Computed values

compound	method	result
Cu(111) with one top-layer Cu atom replaced by Rh	rev-vdW-DF2	z(Rh) − z(top atoms of clean surface) 0.03 angstrom; off-site displacement of Rh 0.03 angstrom; distance from the rhodium atom to its nearest copper neighbor 2.56 angstrom; net charge on rhodium (Bader partitioning) -0.36 e; greatest distance moved by a host atom 0.04 angstrom
substitutional Rh at the Co site 4.3 Å below the Co/Si-terminated CoSi(100) surface	rev-vdW-DF2	z(Rh) − z(top atoms of clean surface) -4.32 angstrom; off-site displacement of Rh 0.03 angstrom; distance from the rhodium atom to its nearest silicon neighbor 2.39 angstrom; distance from the rhodium atom to its nearest cobalt neighbor 2.74 angstrom; net charge on rhodium (Bader partitioning) -1.11 e; greatest distance moved by a host atom 0.10 angstrom